With optB88-vdW, we obtain for MgLaNi$_2$P$_2$ (#164) a N(E) within ~0.2 eV of E$_F$ of 0.496 states/eV per atom.

With hybrid DFT (HSE06), we obtain for RuRh$_2$ (#71) a N(E) within ~0.2 eV of E$_F$ of 0.669 states/eV per atom and a ⟨v$_F$⟩ of 6.417 10⁵ m/s.

With DFT-PBEsol, we obtain for W$_6$AlGe (#200) a N(E) within ~0.2 eV of E$_F$ of 0.440 states/eV per atom, a Voigt–Reuss–Hill shear modulus of 147.3 GPa, a Hill-averaged Young's modulus of 375.4 GPa, a C11 of 542.2 GPa, a C12 of 145.0 GPa and a C44 of 120.4 GPa.

With hybrid DFT (HSE06), we obtain for PtCoO$_2$ delafossite a N(E) within ~0.2 eV of E$_F$ of 0.063 states/eV per atom.

Calculations on AlNiP (P63/mmc) (on the lattice of MgNiP) with BLYP yield a N(E) within ~0.2 eV of E$_F$ of 0.510 states/eV per atom and a maximum spin magnetic moment on a single atom of 0.000 μB.

With hybrid DFT (HSE06), we obtain for LaRh2Si2N (I4/mmm) (+4.5% biaxial strain in the (100) plane, other dimensions held) a N(E) within ~0.2 eV of E$_F$ of 0.293 states/eV per atom, a strain energy per atom of 75.81 meV atom⁻¹ and a mean in-plane stress (negative in compression) of 15.53 GPa.

With hybrid DFT (HSE06), we obtain for Bi$_2$Ga$_2$AlSb$_5$ (#160) (fixed In$_2$Ga$_2$AlSb$_5$ cell) a N(E) within ~0.2 eV of E$_F$ of 0.307 states/eV per atom.

With LAK, we obtain for ZrTa$_2$Mo$_6$ (#162) a N(E) within ~0.2 eV of E$_F$ of 0.687 states/eV per atom.